DFT results

Formula & Space group & Method & Result \\
\hline
LiUI4Br2 & C2/m & r2SCAN+rVV10 & V/N 38 Å³/atom \\
Hf4Zn3In & Pmmm & r2SCAN & mean Bader charge on hafnium atoms 0.93 e; mean Bader charge on zinc atoms -0.90 e; mean Bader charge on indium atoms -1.04 e \\
Pt5Ag2Zn & I4/mmm & r2SCAN & V/N 15 Å³/atom \\
CaReO4Cl & C2/m & r2SCAN & CBM effective mass 5.80 mₑ \\